DFT results

Q: What does transition-state theory on optB88-vdW//r²SCAN+rVV10 (no better than guessing on published processes) give for the initial uptake of methoxo(methyl)bis(methylcyclopentadienyl)hafnium after the inhibitor (dimethylamino)trimethylsilane (100 Pa; a layer with a one-molecule gap in each cell wherever it stays) on W(110) (bare) against a-Si₃N₄ terminated by NH₂ at 4.3 per nm² and NH at 4.3 per nm² (precursor supplied at 10 Pa) (remark: r2SCAN+rVV10 missed its lab check on sticking probabilities; first steps on ideal surfaces, not a film's selectivity; one patch of a glass that a learned potential made; the limits are for a further step that takes 1 s or no time; the slab has a lower form; this approach missed its lab check on selectivity; uptake on W(110) is rough)?
A: The lower limit of log10 of the uptake-rate ratio W(110)/Si₃N₄ at 150 °C is 5.5, the lower limit of log10 of the uptake-rate ratio W(110)/Si₃N₄ at 250 °C is 2.2, the lower limit of log10 of the uptake-rate ratio W(110)/Si₃N₄ at 350 °C is -0.1, the log10(uptake rate on W(110) / uptake rate on Si₃N₄) at 150 °C, upper limit is 6.7, the log10(uptake rate on W(110) / uptake rate on Si₃N₄) at 250 °C, upper limit is 7.1 and the log10(uptake rate on W(110) / uptake rate on Si₃N₄) at 350 °C, upper limit is 7.4.